Calculated properties

BaFeS2O8 (space group P-3), neutral S vacancy, 36-atom cell / r²SCAN+rVV10 (remark: doubtful) / net spin moment of the cell: 12 μB / largest spin moment on one atom: 3.237 μB
BaSr2ZnF8 (space group P2/m), neutral F vacancy (3-fold site), 36-atom cell / r2SCAN / net spin moment of the cell: 1 μB / largest spin moment on one atom: 0.162 μB
orthorhombic Sr2Ni4Ga3Sn (space group C222), iron atom occupying a nickel lattice site (FeNi) (site 2 of 3), 1 in 12 / r²SCAN+rVV10 (remark: doubtful) / net spin moment of the cell: 2.238 μB
rhombohedral Zn2GeO4, copper atom occupying a zinc lattice site (CuZn) (site 1 of 2), 1 in 12 / r2SCAN / net spin moment of the cell: 1 μB / largest spin moment on one atom: 0.702 μB
hexagonal InGaS2 (space group P63mc), neutral gallium vacancy (VGa), 32-atom cell / r²SCAN+D3(BJ) (remark: doubtful: the moment doesn't fit the electron count, so bands are partly filled on this k-mesh) / net spin moment of the cell: 0.774 μB / largest spin moment on one atom: 0.073 μB
2H-ScCuO2 (space group P63/mmc), cerium atom occupying a scandium lattice site (CeSc), 1 in 8 / r2SCAN / net spin moment of the cell: 0.999 μB / largest spin moment on one atom: 0.901 μB
monoclinic CuSeO4 (space group C2/c), niobium atom occupying a selenium lattice site (NbSe), 1 in 6 / N12 / net spin moment of the cell: 5 μB / largest spin moment on one atom: 0.564 μB
orthorhombic AgSe3I (space group Pmna), bromine atom occupying a selenium lattice site (BrSe) (3-fold site), 1 in 24 / r²SCAN+D3(BJ) / net spin moment of the cell: 1 μB / largest spin moment on one atom: 0.372 μB